When tellurium substituting for arsenic in RbSr3AsSe2 (No. 123) (1 in every 4 substituted) is calculated with PBEsol, the substitution energy is -1.54 eV.